Within PBEsol, Ag3InAl6 in P-3m1 is found to have a mean atomic volume of 17.3 A^3/atom.

Within TPSSh, strontium tin oxide (SrSnO₃) in Pm3̄m, cubic (at p = 10 GPa) is found to have a computed E_gap of 3.19 eV. In the lab, SrSnO3 (perovskite, Pnma) at ambient pressure shows an optical gap of 4.06 eV.

Ca2SnGeAs4 in I-4 was studied in PBEsol (remark: doubtful: the cell is unstable against strain in DFT), where its elastic stiffness c11 equals 103.0 GPa, its elastic stiffness c12 equals 44.28 GPa, its elastic stiffness c13 equals 31.37 GPa, its elastic stiffness c33 equals 28.11 GPa and its elastic stiffness c44 equals 9.90 GPa.

In3NbO4 in Imm2 was studied in PBEsol, where its directionally averaged hole effective mass (harmonic mean) equals 0.676 mₑ, its GH equals 15.06 GPa, its E_Hill equals 37.86 GPa, its Poisson's ratio from the Hill-averaged bulk and shear moduli equals 0.257 and its longitudinal sound velocity vl (polycrystalline) equals 2.863 km s⁻¹.